Crystal	Space group	Case	Functional	net magnetization [μ_B/atom]
As2BaFeMn(100)	I-4m2	slab thickness = 5.9 Å	HSE06	1.32